Calculated properties

Calculations on gaseous SeMe(iPr) (name: isopropyl(methyl)selenium) with ωB97M-V without VV10//ωB97X-D3(BJ) (remark: not checked against measurements) yield a mean static electronic polarizability volume α′ of 12.2 Å³. With HSE06 + Boltzmann transport with a constant relaxation time, we obtain for Zr<sub>5</sub>Sn<sub>3</sub>N (P6<sub>3</sub>/mcm, no. 193) (r2SCAN structure) (remark: the same calculation in r2SCAN missed its lab check on Hall coefficients for a constant mean free path) an ordinary R<sub>H</sub> (B ∥ a, B → 0, 295 K) of 0.536 ×10⁻¹⁰ m³/C, a normal Hall coefficient at 295 K in a weak magnetic field parallel to c (negative for n-type conduction) of 8.79 ×10⁻¹⁰ m³/C and a low-field ordinary Hall constant at 295 K, averaged over field directions (positive if hole-like) of 3.29 ×10⁻¹⁰ m³/C.